m-HfO2, substitutional barium on the hafnium site adjacent to substitutional tantalum on the hafnium site, charge -2, spin 1/2, about C1 symmetry, nucleus: Hf with 7 O at 2.04 to 2.24 Å, 4.02 Å from the atom with the most spin
functional: r2SCAN on HSE06 geometries
atomic spin population (Voronoi partitioning): 0.006 electrons